According to optB88-vdW, the Ir3Ga2Al(110) surface (No. 123) (film 8.5 angstroms in thickness) has a calculated band-gap energy of 0.00 eV.
At the HISS+SOC level, a sheet of MoVTe4 (Cm) (1 layer) shows a calculated band-gap energy of 0.00 eV.
At the HSE06 level, the (010) surface of Mg2Cd2S3Se (Cm) (8.2 Å film) shows a calculated band-gap energy of 3.27 eV.
At the LDA level, the (100) surface of NbNi2 (Cmcm) (7.8 Å film) shows a calculated band-gap energy of 0.00 eV.
According to HSE06, LaScPd2Ga2 (No. 164) has a calculated band-gap energy of 0.00 eV.
At the PBEsol+DMFT level, the (110) surface of TaCo2Ga (Fm-3m) (4.2 Å film) shows a calculated band-gap energy of 0.00 eV.
At the r²SCAN level, LaNi2Ga (No. 166) shows a calculated band-gap energy of 0.00 eV.
At the WC level, the (0001) surface of Ru3Co (P63/mmc) (8.3 Å film) shows a calculated band-gap energy of 0.00 eV.
According to HSE06, the (010) surface of K5H3F2 (C2/m) (3.8 Å film) has a calculated band-gap energy of 3.41 eV.
According to HSEsol, Sr2GaSiN (No. 11) has a calculated band-gap energy of 0.56 eV.
According to HSE06, YPt2Sn (P63/mmc) has a calculated band-gap energy of 0.00 eV.
According to WC, Fe2Ni3 (No. 12) has a calculated band-gap energy of 0.00 eV.